Crystal  System  Functional  Remark  ¹⁷O quadrupolar coupling constant C_Q [MHz]
amorphous InGaZnO4 of low density (5.53 g/cm³)  O atom (bonded to 1 In, 1 Ga and 1 Zn; 2.77 Å from the defect) at an O vacancy holding one H (charge -1; as H on metal; the missing O was bonded to 3 In and 1 Ga; nearest metals Zn at 1.4 Å, In at 1.8 Å, In at 2.3 Å, Ga at 3.0 Å and Ga at 3.5 Å)  LAK on r2SCAN geometries  such values missed their lab check; a learned potential made the glass; metals trap two of the electrons, and in HSE06 such forms are almost never as stable as charge +1; includes a lasting rearrangement of the glass; the sign means little, as η is near 1  -4.87